{"compound": "Ti₂Co", "space_group": "No. 139", "method": "HSE06", "magnetization M [μB per atom]": 0.17}